Simulation summary

| compound | system | theory | remark | result |
|---|---|---|---|---|
| Si(111), with one H on each top Si atom | etch step Cl2(g) → Cl (on a further Si) + Cl (on a further Si), with the surface's Si-Si and Si-Si parted, and Si-H formed (the first reaction of Cl2 near the Si-Si back bond of (*Si)2SiCl2; once the site has reacted with 1 HCl), 1.15 nm² cell | transition-state theory on RPBE//r2SCAN+rVV10 | r2SCAN+rVV10 missed its lab check on barriers; another bond may react more easily | log10 of the rate per vacant site in s⁻¹ for barrier crossing from the gas phase, 1 Torr and 25 °C -12.7; log10 of the rate per vacant site in s⁻¹ for barrier crossing from the gas phase, 1 Torr and 250 °C -5.9; log10 of the rate per vacant site in s⁻¹ for barrier crossing from the gas phase, 1 Torr and 600 °C -2.0 |
| amorphous In-Ga-Zn oxide (In:Ga:Zn = 1:3:6) | Zn atom (with a share of the trapped electrons; neighbours O at 1.91, 2.00 and 2.12 Å; nearest metal Zn at 2.48 Å; 3.45 Å from the defect) at interstitial H (charge -1; as a hydroxyl; nearest metals Zn at 2.4 Å, Ga at 2.4 Å, Zn at 2.5 Å, Zn at 2.6 Å and Ga at 2.6 Å) | HSE06 ΔSCF on r2SCAN geometries | not checked against measurements; a learned potential made the glass; metals trap two of the electrons, and in HSE06 such forms are almost never as stable as charge +1; includes a lasting rearrangement of the glass; without the cell's charged background, about 0.2 eV higher per unit of positive charge | core-electron binding energy shift ΔCEBE of Zn 2p from the Zn mean in the defect-free film 0.15 eV |